Formula	Space group	System	Functional	Result
Y₂PtCu	No. 123	-	PET-MAD-S 1.6 (machine-learned potential)	formation energy -0.8 eV/atom
Cd2Sn2AsSb3	C2	+3% uniaxial strain along [100]	HSE06	volume 33 Å³/atom
Ni5In	Cmmm	-	r2SCAN-L	density of states within about 0.2 eV of the Fermi level 1.154 states/eV per atom; spin polarisation near the Fermi level -56.51 %; largest spin moment on one atom 0.418 μB
TeSeO₄	No. 20	-	PBEsol	mean electronic relative permittivity 5.757; long-wavelength refractive index (mean over directions) 2.399
KTlPb₂Cl₆	No. 146	+3% biaxial strain in the (10-10) plane	HSE06	calculated smallest direct gap 3.849 eV
Ag₄SrPbO₄	No. 5	-	PBEsol	volume 17 Å³/atom
ScRh₃B₂	No. 191	+3% shear strain between [0001] and [1-100]	MS-PBEl	density of states within about 0.2 eV of the Fermi level 0.404 states/eV per atom; energy relative to the unstrained cell 4.214 meV/atom; shear stress 3.579 GPa
BaRaPd2O6	P3m1	-	r2SCAN	volume 15 Å³/atom